{"formula": "trigonal cobalt trichloride", "sg": "P-31m", "xc": "rev-vdW-DF2", "average volume per atom [Å³/atom]": 20.1}
{"formula": "tetragonal VBe12", "sg": "I4/mmm", "xc": "DFT (PBEsol)", "E_f [eV/atom]": -0.10}
{"formula": "monoclinic BiGaS2", "sg": "C2/c", "xc": "BEEF-vdW", "remark": "doubtful: it includes the strain energy of another functional's geometry", "E_f [eV/atom]": -0.44}
{"formula": "triclinic CoFeCl3I", "sg": "P1", "xc": "HSE06 hybrid DFT", "net spin moment [μB/atom]": 1.17}